triclinic ZnRb$_2$P$_2$Se$_6$ (No. 2), Cl substitutional on Se (Cl$_\text{Se}$) (site 5 of 6), site fraction 1/24 by PET-OMat-S (machine-learned potential) => substitution energy E$_{sub}$ -0.54 eV
monoclinic CaH$_2$PbO$_2$Br$_2$ (No. 8), N substitutional on O (N$_\text{O}$) (3-fold site), site fraction 1/8 by PBEsol => substitution energy E$_{sub}$ 4.95 eV
orthorhombic SnS (Pnma), substitutional Re impurity at the Sn site, 1 in every 16 substituted by AM05 (remark: doubtful: it includes the strain energy of another functional's geometry) => substitution energy E$_{sub}$ 3.56 eV
monoclinic BaSiP$_2$O$_8$ (No. 12), Br substitutional on O (Br$_\text{O}$) (4-fold site), site fraction 1/24 by PBEsol (remark: doubtful: two programs disagree under PBEsol) => substitution energy E$_{sub}$ 4.96 eV
rhombohedral Al$_9$Y$_2$Sr (No. 166), K substitutional on Sr (K$_\text{Sr}$), site fraction 1/4 by PBEsol => substitution energy E$_{sub}$ 1.45 eV
HfNbSn2S8 (P3m1), Te substituting for S (site 7 of 8), 1 in 24 by MACE-MPA-0 (machine-learned potential) (remark: doubtful: it includes the strain energy of another functional's geometry) => substitution energy E$_{sub}$ 0.74 eV
Mg2Zn3SSe4 (R3m), Cd substituting for Mg (site 2 of 2), 1 in 8 by vdW-DF3-opt2 => substitution energy E$_{sub}$ 1.51 eV
L21 SnNi$_2$Hf, Sc substitutional on Hf (Sc$_\text{Hf}$), site fraction 1/8 by PET-MAD-S 1.6 (machine-learned potential) => substitution energy E$_{sub}$ -0.36 eV
hexagonal Ru$_2$B$_3$ (No. 194), Ni substitutional on Ru (Ni$_\text{Ru}$), site fraction 1/16 by r2SCAN => substitution energy E$_{sub}$ 1.54 eV
rhombohedral GaIn$_2$As$_3$ (No. 146), Hf substitutional on In (Hf$_\text{In}$) (site 2 of 2), site fraction 1/8 by PET-OMAD-S (machine-learned potential) => substitution energy E$_{sub}$ 0.01 eV
trigonal W$_3$NbSe$_7$Te (No. 156), P substitutional on Se (P$_\text{Se}$) (site 4 of 7), site fraction 1/21 by HSE06+D3(BJ) (remark: doubtful: it includes the strain energy of another functional's geometry) => substitution energy E$_{sub}$ 1.64 eV
hexagonal La$_5$Sb$_3$ (No. 193), Bi substitutional on Sb (Bi$_\text{Sb}$), site fraction 1/12 by WC (remark: doubtful: it includes the strain energy of another functional's geometry) => substitution energy E$_{sub}$ 0.46 eV
monoclinic Ni$_7$IrGeSi$_7$ (No. 6), Zn substitutional on Ni (Zn$_\text{Ni}$) (site 7 of 7), site fraction 1/14 by PBEsol => substitution energy E$_{sub}$ 1.82 eV
monoclinic K$_4$HClBr$_2$ (No. 10), O substitutional on Cl (O$_\text{Cl}$), site fraction 1/4 by r2SCAN => substitution energy E$_{sub}$ 2.96 eV
tetragonal CuPtZr$_4$ (No. 123), Co substitutional on Pt (Co$_\text{Pt}$), site fraction 1/4 by r2SCAN+rVV10 => substitution energy E$_{sub}$ 1.72 eV
hexagonal Sn$_2$Al$_3$RuSc$_3$ (No. 189), W substitutional on Sc (W$_\text{Sc}$), site fraction 1/9 by r2SCAN+SOC (remark: doubtful: it includes the strain energy of another functional's geometry) => substitution energy E$_{sub}$ 3.56 eV
C14 HfMn2 (P63/mmc), Ti substituting for Hf, 1 in 12 by r2SCAN (remark: doubtful: the cells may be in different spin or electronic states, so their differences needn't come from the stated change) => substitution energy E$_{sub}$ -2.65 eV
hexagonal Ga$_5$InSr$_3$Ba$_2$ (No. 187), Cd substitutional on Ga (Cd$_\text{Ga}$) (3-fold site), site fraction 1/20 by LDA (remark: doubtful: it includes the strain energy of another functional's geometry) => substitution energy E$_{sub}$ 0.53 eV
c-sodium tetraselenophosphate, S substitutional on Se (S$_\text{Se}$), site fraction 1/16 by PBEsol => substitution energy E$_{sub}$ -0.32 eV
monoclinic Mo$_3$TaGe$_7$Si (No. 6), W substitutional on Mo (W$_\text{Mo}$) (next to 9 Ge), site fraction 1/6 by PBEsol => substitution energy E$_{sub}$ 0.57 eV
rhombohedral sodium azide (No. 166), P substitutional on N (P$_\text{N}$) (4-fold site), site fraction 1/39 by SevenNet-0 (machine-learned potential) => substitution energy E$_{sub}$ 1.98 eV
cubic AlAuTi (No. 216), Hg substitutional on Al (Hg$_\text{Al}$), site fraction 1/8 by r2SCAN+rVV10 => substitution energy E$_{sub}$ 1.63 eV
monoclinic ordered Mg$_{0.4}$Cd$_{0.6}$S$_{0.6}$Se$_{0.4}$ (No. 8), N substitutional on S (N$_\text{S}$) (next to 1 Cd and 3 Mg), site fraction 1/9 by r2SCAN+D4 (remark: doubtful: it includes the strain energy of another functional's geometry) => substitution energy E$_{sub}$ 4.11 eV
hexagonal titanium monosulphide (No. 187), N substitutional on S (N$_\text{S}$), site fraction 1/18 by MACE-MPA-0 (machine-learned potential) => substitution energy E$_{sub}$ 1.16 eV